When the (010) surface of Ta2O5 (space group Cmmm) (6.6 Å film) is calculated with PW91, the E_vac − E_CBM is 3.78 eV. Measurements on Ta2O5 (phase not stated) find an electron affinity of 3.2 eV.

We ran DFT (r2SCAN) on the (112̄0) surface plane of TlIn₂P₃ (space group P3m1, no. 156) (6.3 Å slab) and found that its E_vac − E_CBM is 4.43 eV.

When the (0001) surface plane of α-quartz germanium dioxide (9.5 Å slab) is calculated with PBE+D3, the E_vac − E_CBM is 4.98 eV.

We ran PBE+D3 on the (100) surface plane of cesium lead bromide (space group I4/mcm, no. 140) (12.2 Å slab) and found that its E_vac − E_CBM is 3.46 eV.

When the (100) surface of SiHfO4 (space group P4/nbm) (10.1 Å film) is calculated with DFT (r2SCAN), the E_vac − E_CBM is 3.37 eV.

We ran DFT (LDA) on the (100) surface plane of GaAl₂P₃ (space group I4̄m2, no. 119) (5.8 Å slab) and found that its E_vac − E_CBM is 5.32 eV.

When the (11-20) surface of Ge5C (space group P3m1) (7.5 Å film) is calculated with DFT (r2SCAN), the E_vac − E_CBM is 4.53 eV.

When a 2D sheet of BiInSe₃ (space group C2/m, no. 12) (number of layers: 2) is calculated with r²SCAN+D3(BJ), the E_vac − E_CBM is 5.17 eV.

We ran DFT-PBEsol on the (112̄0) surface plane of MgIn₂HfO₆ (space group P3̄m1, no. 164) (3.5 Å slab) and found that its E_vac − E_CBM is 4.11 eV.

We ran DFT-PBEsol on the (100) surface plane of LaSbTe (space group P4/nmm, no. 129) (8.8 Å slab) and found that its E_vac − E_CBM is 4.16 eV.

We ran PBEsol+D3(BJ) on the (112̄0) surface plane of wurtzite zinc sulfide (3.8 Å slab) and found that its E_vac − E_CBM is 3.17 eV. As measured, ZnS (zincblende, F-43m) has an electron affinity of 3.9 eV.

We ran hybrid DFT (HSE06) on a neutral Se vacancy in a sheet of Mo₃Se₂S₄ (36 atoms/cell) (remark: doubtful) and found that its E_vac − E_CBM is 4.36 eV.